r2SCAN, of the electrons alone, at long wavelengths run on DyAlO3 in Pnma finished: birefringence = 0.035, refractive index = 1.966
the Boltzmann equation for a metal (on r2SCAN's electron-phonon coupling, with PBEsol's spin-orbit correction) run on Zr2BSb in P63/mmc, spin-orbit: if heavy finished: phonon-limited resistivity at 300 K in r2SCAN, with any correction for spin-orbit coupling = 25.98 μΩ cm, phonon-limited resistivity at 300 K along the best direction in r2SCAN, with any correction for spin-orbit coupling = 23.33 μΩ cm, ratio of the highest to the lowest resistivity by direction in r2SCAN, with any correction for spin-orbit coupling = 1.18, mean free path of electrons at 300 K in r2SCAN, with any correction for spin-orbit coupling = 6.2 nm, Drude lifetime of the electrons at 300 K = 10.0 fs, resistivity at 300 K of a square wire 8 nm wide in r2SCAN, with any correction for spin-orbit coupling = 33.2 μΩ cm
r2SCAN, for the best-conducting or the mean polarisation run on Hf2GeSi in Amm2 (remark: above a zero of ε1 at 1.57 eV that is too damped to count) finished: energy of the lowest plasmon for the best-conducting or the mean polarisation = 18.92 eV
derived from AMSET without the carriers' screening of phonons (r2SCAN's bands fitted to HSE06's, with spin-orbit coupling), and from the phonons' Boltzmann equation (r2SCAN) run on CuIn5Se4S4 in C2, temperature: 600, bands: hse06, carriers: electrons, doping: 19 finished: peak figure of merit with electrons at 600 K for the lattice scaled from 300 K = 0.128
r2SCAN run on ZrFeCo in Imma, (010) surface finished: surface energy = 2.52 J/m2
r2SCAN+DMFT at 600 K with a fixed double counting, paramagnetic, with an assumed rate for phonons run on Co2B in I4/mcm, No. 140 (remark: with mostly assumed scattering) finished: resistivity at 600 K by DMFT = 54 μΩ cm
HSE06 run on wolframite-type ScNbO4 in P2/c, No. 13 finished: volume = 11.6 Å³/atom
r2SCAN, from the optical spectrum run on orthorhombic HoNiO3 finished: plasma energy of the free electrons = 2.35 eV
r2SCAN run on KNi2Ga9 in P6/mmm, No. 191, (21-31)-oriented surface, without spin polarization finished: surface energy = 0.76 J/m2
rev-vdW-DF2 run on Sr2IrGa in R3m, No. 160 finished: density = 5.65 g/cm³, energy above competing phases = -17 meV/atom, states at Fermi level = 0.65 per eV per atom
r2SCAN run on Y4Ga4O11 in P1, No. 1 finished: bulk modulus = 129 GPa
r2SCAN run on Li2CuO2 in Immm, No. 71, (011)-oriented surface finished: surface energy = 0.63 J/m2
r2SCAN run on La2Ir2Ge in C2/c finished: net moment = 0.00 μB/atom
r2SCAN run on Ag2HgGeTeS3 in Cm, No. 8, (001)-oriented surface finished: surface energy = 0.28 J/m2
r2SCAN run on Hf3C2S in P6_3/mmc, No. 194 finished: net moment = 0.00 μB/atom
Boltzmann equation in r2SCAN+U run on CrNbO4 in C2/m, No. 12 (remark: without scattering by spins) finished: ratio of the best direction's lattice thermal conductivity to the worst's at 300 K by the Boltzmann equation in r2SCAN+U = 1.75, lattice thermal conductivity in its worst direction at 300 K by the Boltzmann equation in r2SCAN+U = 11.99 W/(m K), mean lattice thermal conductivity in r2SCAN+U at 300 K = 15.59 W/(m K)
Boltzmann equation in r2SCAN+rVV10 run on Ag2CdZn3Ga2S8 in P1, No. 1 finished: share of the lattice thermal conductivity that is tunnelling between modes in r2SCAN with dispersion forces at 300 K = 4.16 %, ratio of the best direction's lattice thermal conductivity to the worst's at 300 K by the Boltzmann equation in r2SCAN = 1.14, lattice thermal conductivity in its worst direction at 300 K by the Boltzmann equation in r2SCAN = 2.73 W/(m K), mean width of the phonons, as a share of their frequency, in r2SCAN with dispersion forces at 300 K = 1.8 %, mean lattice thermal conductivity at 300 K by the Boltzmann equation in r2SCAN = 2.92 W/(m K)
a learned potential, harmonic, on a structure that the potential relaxed and DFT didn't run on Ti3O3N2 in Cmcm, No. 63 finished: lowest optical phonon at Γ (negative if imaginary) by a learned potential = 138 cm⁻¹, highest phonon at Γ without the LO shift by a learned potential = 768 cm⁻¹, lowest phonon among the waves that double the cell (negative if imaginary) by a learned potential = 78 cm⁻¹, most imaginary phonon (negative, or 0 if there is none) by a learned potential = 0 cm⁻¹, top of the phonon spectrum by a learned potential = 950 cm⁻¹, mean phonon frequency by a learned potential = 417 cm⁻¹
r2SCAN run on Zn2Sc2O5 in R3m finished: lattice thermal conductivity along a at 300 K by the Boltzmann equation in r2SCAN = 11.92 W/(m K), lattice thermal conductivity along b at 300 K by the Boltzmann equation in r2SCAN = 11.92 W/(m K), lattice thermal conductivity along c at 300 K by the Boltzmann equation in r2SCAN = 8.14 W/(m K), free path beyond which half of the heat is carried at 300 K by the Boltzmann equation in r2SCAN = 31.4 nm, mean lattice thermal conductivity with one isotope of each element at 300 K by the Boltzmann equation in r2SCAN = 10.84 W/(m K), share of the heat-carrying phonons' scattering that is by four-phonon collisions at 300 K by the Boltzmann equation in r2SCAN = 8.3 %
r2SCAN run on Pt2InGa in Pmmn finished: calculated band gap = 0.00 eV
Meep, on r2SCAN run on CuAlOSe in P4/nmm, No. 129 finished: wire-grid extinction ratio at 365 nm = 13.5 dB, wire-grid transmittance at 365 nm = 64 %
Boltzmann equation in r2SCAN+rVV10 run on Ca2Pd3O8 in C2/m, No. 12, temperature: 300 finished: mean lattice thermal conductivity at 300 K by the Boltzmann equation in r2SCAN = 18.45 W/(m K), lattice thermal conductivity in r2SCAN with dispersion forces at 300 K in the worst direction = 11.82 W/(m K), ratio of the best direction's lattice thermal conductivity to the worst's at 300 K by the Boltzmann equation in r2SCAN = 1.85, mean width of the phonons, as a share of their frequency, at 300 K by the Boltzmann equation in r2SCAN = 0.67 %, share of the lattice thermal conductivity that is tunnelling between modes at 300 K by the Boltzmann equation in r2SCAN = 1.14 %
HSE06 run on NiAu2GeO4 in P2/m, No. 10, temperature: 300 finished: share of the heat-carrying phonons' scattering that is by four-phonon collisions at 300 K by the Boltzmann equation in HSE06 = 13.4 %, free path beyond which half of the heat is carried at 300 K by the Boltzmann equation in HSE06 = 82.1 nm
r2SCAN+U run on Sr3LaMnCrO8 in Amm2, No. 38 finished: largest atomic moment = 2.51 μB, magnetisation = 0.00 T, lead of parallel spins over the best other order = -89 meV per magnetic atom